Simulation summary

## LaRhGa4Si2 (P4/mmm)
DFT-r2SCAN results
compression modulus: 100 GPa